Simulation summary

Q: What does RPBE//rev-vdW-DF2 give for SiI_ads → I_ads + Si_ads on Si-precovered Mo(110), with 16.9 × 10^14 Si atoms/cm² already on the surface (1.12 nm² of surface per periodic cell) (remark: the barrier may be too high, as the path starts above the reactants' lowest state; the saddle has no imaginary mode on a rigid slab)?
A: The reverse activation barrier from the separately adsorbed products is 0.39 eV.